Computed values

We ran ωB97M-V/SMD//B3LYP-D4 on the transition state in the aqueous oxidation of the Si-H bond of SiH2(SiH3)-H (a cluster model of silicon) by H2SO5 (3 further explicit waters, etchant at 1 mol/L, its parts already together, one-step oxidation; at this point: Si-O forms, H-O forms, Si-H breaks, O-O breaks and H transfer) (remark: probably too high, as this functional overestimates saddles with a long O-O bond) and found that its Si-H Wiberg bond order (bond to the leaving group) is 0.63, its q_IAO(central Si) is 0.46 e, its IAO partial charge of the leaving hydrogen atom is -0.01 e and its forming-bond Si–O Wiberg index is 0.11.
When the first transition state in the aqueous oxidation of the Si-H bond of Si(SiH3)3-H (a cluster model of silicon) by HO2⁻ (1 further explicit water, etchant at 1 mol/L, multistep oxidation; at this point: Si-O forms) is calculated with ωB97M-V/SMD//B3LYP-D4, the Si-H Wiberg bond order (bond to the leaving group) is 0.82, the q_IAO(central Si) is 0.14 e, the IAO partial charge of the leaving hydrogen atom is -0.23 e and the forming-bond Si–O Wiberg index is 0.19.
When the second transition state in the aqueous cleavage of the Si-H bond of SiH-H on an edge of a ten-atom cage cut from silicon and capped with H, as on a (100) face (a cluster model of silicon) by NH2O⁻ (3 further explicit waters, etchant at 1 mol/L, associative path; at this point: Si-H breaks and H transfer) is calculated with ωB97M-V/SMD//B3LYP-D4, the Si-H Wiberg bond order (bond to the leaving group) is 0.16, the q_IAO(central Si) is 0.63 e and the IAO partial charge of the leaving hydrogen atom is -0.26 e.
When the second transition state in the aqueous cleavage of the Si-H bond of SiH2(NH2)-H (a cluster model of hydrogen-rich nitride or polysilazane) by water (3 further explicit waters, in pure water, associative path; at this point: Si-H breaks and 2 H transfers) is calculated with ωB97M-V/SMD//B3LYP-D4, the Si-H Wiberg bond order (bond to the leaving group) is 0.25, the q_IAO(central Si) is 1.23 e and the IAO partial charge of the leaving hydrogen atom is -0.22 e.
When the transition state in the aqueous oxidation of the Si-H bond of Si-H on the dimer of a nine-atom cage cut from Si(100) and capped with H (a cluster model of silicon) by peracetic acid with HF (3 further explicit waters, etchant at 1 mol/L, its parts already together, one-step oxidation; at this point: Si-O forms, H-O forms, Si-H breaks, O-O breaks and 4 H transfers) is calculated with ωB97M-V/SMD//B3LYP-D4, the Si-H Wiberg bond order (bond to the leaving group) is 0.66, the q_IAO(central Si) is 0.38 e, the IAO partial charge of the leaving hydrogen atom is -0.09 e and the forming-bond Si–O Wiberg index is 0.43.
When the transition state in the aqueous cleavage of the Si-H bond of SiH2(GeH3)-H (a cluster model of SiGe) by acid hydrolysis with H3O⁺ (3 further explicit waters, etchant at 1 mol/L, direct path with no adduct; at this point: Si-O forms, Si-H breaks and 3 H transfers) is calculated with ωB97M-V/SMD//B3LYP-D4, the Si-H Wiberg bond order (bond to the leaving group) is 0.41, the q_IAO(central Si) is 0.63 e, the IAO partial charge of the leaving hydrogen atom is -0.19 e and the forming-bond Si–O Wiberg index is 0.33.
When the transition state in the aqueous oxidation of the Si-H bond of Si(OSiH3)3-H (a cluster model of silicon's native oxide) by Br2 (3 further explicit waters, etchant at 1 mol/L, one-step oxidation; at this point: Si-O forms, H-Br forms, Si-H breaks and Br-Br breaks) is calculated with ωB97M-V/SMD//B3LYP-D4, the Si-H Wiberg bond order (bond to the leaving group) is 0.74, the q_IAO(central Si) is 1.67 e, the IAO partial charge of the leaving hydrogen atom is -0.22 e and the forming-bond Si–O Wiberg index is 0.23.
We ran ωB97M-V/SMD//B3LYP-D4 on the first intermediate in the aqueous cleavage of the Si-H bond of SiH(GeH3)(OH)-H (a cluster model of SiGe) by OH⁻ (3 further explicit waters, etchant at 1 mol/L, associative path; at this point: adduct) and found that its Si-H Wiberg bond order (bond to the leaving group) is 0.85, its q_IAO(central Si) is 1.12 e and its IAO partial charge of the leaving hydrogen atom is -0.22 e.
We ran ωB97M-V/SMD//B3LYP-D4 on the first transition state in the aqueous oxidation of the Si-H bond of Si(OSiH3)2(SiH3)-H (a cluster model of silicon's native oxide) by H2O2 with HF (3 further explicit waters, etchant at 1 mol/L, its parts already together, multistep oxidation; at this point: Si-O forms and H transfer) and found that its Si-H Wiberg bond order (bond to the leaving group) is 0.84, its q_IAO(central Si) is 1.19 e, its IAO partial charge of the leaving hydrogen atom is -0.20 e and its forming-bond Si–O Wiberg index is 0.36.